Computed values

* gas-phase dissociation GeH3(NEtMe) → GeH2(NEtMe) + H: PBE0-D3(BJ)//ωB97X-D3(BJ) (remark: not checked against measurements) bond dissociation energy at 0 K 3.19 eV
* cleavage of the Bi(OH)–OH bond in gas-phase Bi(OH)2: r²SCAN-D4//ωB97X-D3(BJ) (remark: not checked against measurements) bond dissociation energy at 0 K 2.69 eV
* the gas-phase dissociation Al(OMe)2 → Al(OMe) + OCH3: ωB97M-V//ωB97X-D3(BJ) (remark: not checked against measurements) bond dissociation energy at 0 K 2.47 eV
* the gas-phase dissociation LaOCl → LaCl + O: B2GP-PLYP-D3(BJ)//ωB97X-D3(BJ) (remark: not checked against measurements; a ground state's spin is unsure) bond dissociation energy at 0 K 7.57 eV
* the gas-phase dissociation C6F14 → CF3CF2CF2CF2CF2CF2 + F, parent molecule: perfluorohexane: B2GP-PLYP-D3(BJ)//ωB97X-D3(BJ) (remark: not checked against measurements) bond dissociation energy at 0 K 5.17 eV
* cleavage of the Cr(CO)2–CO bond in gas-phase Cr(CO)3: B2GP-PLYP-D3(BJ)//ωB97X-D3(BJ) (remark: not checked against measurements; a ground state's spin is unsure) bond dissociation energy at 0 K 1.35 eV
* the gas-phase dissociation SiFClI2 → SiClI2 + F: r²SCAN-D4//ωB97X-D3(BJ) (remark: not checked against measurements) bond dissociation energy at 0 K 6.12 eV
* the gas-phase dissociation FeF(CO) → FeF + CO: B2GP-PLYP-D3(BJ)//ωB97X-D3(BJ) (remark: not checked against measurements; spin-contaminated; a ground state's spin is unsure) bond dissociation energy at 0 K 1.47 eV
* gas-phase dissociation InMe(NEtMe) → In(NEtMe) + CH3: B2GP-PLYP-D3(BJ)//ωB97X-D3(BJ) (remark: not checked against measurements) bond dissociation energy at 0 K 0.67 eV
* gas-phase bond fission CF2BrCF2Br → 2 CF2Br, parent molecule: 1,2-dibromotetrafluoroethane: ωB97M-V//ωB97X-D3(BJ) (remark: not checked against measurements) bond dissociation energy at 0 K 3.79 eV
* gas-phase bond fission of HfCl(NH3) yielding Hf(NH3) + Cl: PBE0-D3(BJ)//ωB97X-D3(BJ) (remark: not checked against measurements) bond dissociation energy at 0 K 5.52 eV
* gas-phase reaction Li(allyl) → Li + allyl: B2GP-PLYP-D3(BJ)//ωB97X-D3(BJ) (remark: not checked against measurements) bond dissociation energy at 0 K 2.12 eV